Simulation summary

formula  case  theory  remark  result
amorphous InGaZnO_x (In/Ga/Zn molar ratio 1/4/1)  Ga atom (bonded to 4 O; 3.86 Å from the defect) at an O vacancy holding one H (charge -1; as H on metal; the missing O was bonded to 2 Ga and 1 Zn; nearest metals Zn at 1.6 Å, Ga at 1.7 Å, Ga at 1.9 Å, Ga at 3.2 Å and Ga at 3.2 Å)  HSE06 on r2SCAN geometries  such values missed their lab check; a learned potential made the glass; metals trap two of the electrons, and in HSE06 such forms are almost never as stable as charge +1; the sign means little, as η is near 1  quadrupole interaction constant C_Q of the ⁷¹Ga nucleus -9.9 MHz
amorphous In-Ga oxide (In:Ga = 1:5)  Ga atom (bonded to 4 O; 3.11 Å from the defect) at interstitial H (charge +1; as a hydroxyl; nearest metals Ga at 2.5 Å, Ga at 2.6 Å, In at 2.8 Å, Ga at 2.8 Å and Ga at 2.8 Å)  r2SCAN  such values missed their lab check; a learned potential made the glass; includes a lasting rearrangement of the glass  quadrupole interaction constant C_Q of the ⁷¹Ga nucleus -27.9 MHz; electric field gradient asymmetry parameter 0.78
In-Ga-O in the amorphous phase (In:Ga at. ratio 1:2)  Ga atom (neighbours O at 1.86, 1.91, 1.98, 2.00 and 2.14 Å; nearest metal Ga at 2.81 Å; 3.72 Å from the defect) at an O vacancy (charge +2; the missing O was bonded to 1 In and 2 Ga; nearest metals Ga at 1.8 Å, In at 2.1 Å, Ga at 2.6 Å, Ga at 3.2 Å and In at 3.3 Å)  HSE06 on r2SCAN geometries  such values missed their lab check; a learned potential made the glass; includes a lasting rearrangement of the glass  quadrupole interaction constant C_Q of the ⁷¹Ga nucleus 13.7 MHz; electric field gradient asymmetry parameter 0.52
Ga-Zn-O in the amorphous phase (Ga:Zn at. ratio 2:1)  Ga atom (bonded to 4 O; 3.71 Å from the defect) at interstitial H (charge -1; as a hydroxyl; nearest metals Ga at 2.4 Å, Ga at 2.6 Å, Ga at 2.9 Å, Zn at 3.0 Å and Ga at 3.1 Å)  r2SCAN  such values missed their lab check; a learned potential made the glass; metals trap two of the electrons  quadrupole interaction constant C_Q of the ⁷¹Ga nucleus 20.3 MHz; electric field gradient asymmetry parameter 0.62
Ga-Zn-O in the amorphous phase (Ga:Zn at. ratio 5:1)  Ga atom (bonded to 4 O; 3.97 Å from the defect) at an O vacancy holding one H (charge +1; as H on metal; the missing O was bonded to 3 Ga and 1 Zn; nearest metals Ga at 1.7 Å, Ga at 2.1 Å, Ga at 2.3 Å, Zn at 2.8 Å and Ga at 3.5 Å)  r2SCAN  such values missed their lab check; a learned potential made the glass  quadrupole interaction constant C_Q of the ⁷¹Ga nucleus 21.3 MHz; electric field gradient asymmetry parameter 0.54